Simulation summary

HfZr2WC4 in Cm | PBE | density of states within about 0.2 eV of the Fermi energy 0.293 states/eV per atom
SnTiTe₄ in P2/m, 4 GPa | PBE+D3(BJ) | density of states within about 0.2 eV of the Fermi energy 0.539 states/eV per atom
WRb₂Cl₆ in Fm3̄m | PBE | density of states within about 0.2 eV of the Fermi energy 1.332 states/eV per atom
PtCrS₄ in P2/m, +0.75% uniaxial deformation along [001] | rev-vdW-DF2 | density of states within about 0.2 eV of the Fermi energy 0.432 states/eV per atom | spin polarisation near the Fermi level 42.54 % | largest single-site spin moment (m_max) 2.495 Bohr magnetons | energy difference ΔE with respect to the unstrained lattice 0.290 meV/atom | stress along the uniaxial loading direction (positive for tension) 0.792 GPa
SnZrSe₄ in P2/m | PBE+D3(BJ) | density of states within about 0.2 eV of the Fermi energy 0.238 states/eV per atom
CuNiCo₂ in R3m, ε_biax = +0.8% in the (101̄0) plane | r2SCAN | density of states within about 0.2 eV of the Fermi energy 0.798 states/eV per atom | ⟨vF⟩ 3.593 10⁵ m/s | spin polarisation near the Fermi level -65.53 % | largest single-site spin moment (m_max) 1.861 Bohr magnetons
Sm3InN in Pm-3m | r2SCAN+D3(BJ) | density of states within about 0.2 eV of the Fermi energy 2.500 states/eV per atom | spin polarisation near the Fermi level 63.72 % | largest single-site spin moment (m_max) 5.255 Bohr magnetons
TiW2NbSi4 in Pmm2 | BLYP (remark: doubtful: it relaxed to a cell whose proportions differ from the given one's by over 8%) | density of states within about 0.2 eV of the Fermi energy 0.567 states/eV per atom
Nb₆CN₂ in P3̄m1, ε_biax = -1% in the (0001) plane | PBEsol (remark: doubtful: the average over energy may be far from the value at the Fermi level itself, and can even change the other way) | density of states within about 0.2 eV of the Fermi energy 0.415 states/eV per atom
AlCu₂Se₂ in I4/mmm, with the lattice vectors of Cu₂TlSe₂ | PBE | density of states within about 0.2 eV of the Fermi energy 0.515 states/eV per atom
Bi₂CuAg₅ in Pmm2 | r2SCAN | density of states within about 0.2 eV of the Fermi energy 0.333 states/eV per atom
Al₂CuNiRu in I4mm, with the lattice vectors of RuNiAgAl₂ | PBE | density of states within about 0.2 eV of the Fermi energy 0.568 states/eV per atom